First-principles data

## intermetallic BaInBi<sub>4</sub> (F-43m)
r²SCAN results
E<sub>form</sub>: -0.30 eV per atom

## barium lead hafnium oxide (BaPbHf<sub>2</sub>O<sub>6</sub>) (Amm2), neutral native Ba interstitial (Ba<sub>i</sub>), 30-atom cell, from the pure elements
HSE results
remark: doubtful: two programs disagree under PBEsol
E<sub>f</sub>: 2.42 eV

## intermetallic Co<sub>2</sub>Pt (100) surface (C2/m), 11.6 Å film
GGA-PBEsol results
E<sub>vac</sub> − E<sub>F</sub>: 4.84 eV

## Ba3OS2 (P-3m1), neutral S vacancy, 24-atom cell
GGA-PBEsol results
remark: doubtful: the moment doesn't fit the electron count, so bands are partly filled on this k-mesh
total magnetic moment per cell: 1.111 μ_B
largest atomic spin magnetic moment: 0.020 μ_B

## gallium germanide (Ga<sub>8</sub>Ge) (C2/m)
HSE results
DOS within ~0.4 eV of E<sub>F</sub>: 0.355 states/eV per atom

## ordered Rb<sub>2.5</sub>K<sub>0.5</sub>MoSe<sub>4</sub> (P-42m)
r²SCAN results
average volume per atom: 35.0 Å³/atom

## rubidium magnesium antimonide (RbMgSb) (P4/nmm)
HSE results
cell length a: 4.887 Å
c-axis lattice parameter: 8.584 Å
density: 3.750 g/cm3
⟨d<sub>NN</sub>⟩: 3.196 Å
shortest interatomic distance: 2.931 Å

## magnesium palladium antimonide (MgPd<sub>4</sub>Sb) (C2/m), neutral Mg vacancy defect (VMg), 36-atom cell, from the pure elements
GGA-PBEsol results
E<sub>f</sub>: 2.20 eV

## intermetallic MgAg<sub>8</sub>Sn<sub>2</sub> (001) surface (C2/m), 12.7 Å film
HSEsol results
calculated band gap: 0.00 eV

## GeSb<sub>4</sub>Se<sub>4</sub> (P-3m1), As atom occupying a Ge lattice site (AsGe), 1 in 4
rVV10 results
remark: doubtful
substitution energy: 1.11 eV

## Y<sub>4</sub>N<sub>2</sub>STe<sub>2</sub> (C2/m)
DFT-LDA results
hole eff. mass (directional harmonic avg.): 0.344 m_0

## Al3NAsSb (Cm), neutral N vacancy (site 1 of 2), 36-atom cell, from the pure elements
GGA-PBEsol results
E<sub>f</sub>: 2.13 eV